Computed values

At the PET-OMat-S (machine-learned potential) level, ScNi$_{2}$P$_{2}$ (I4/mmm) (remark: without LO-TO splitting) shows a highest-frequency Γ mode without LO–TO splitting of 471 cm^-1.
At the Stillinger-Weber (force field) level, HgZn$_{2}$Te$_{3}$ (P3m1) (remark: without LO-TO splitting) shows a highest-frequency Γ mode without LO–TO splitting of 271 cm^-1.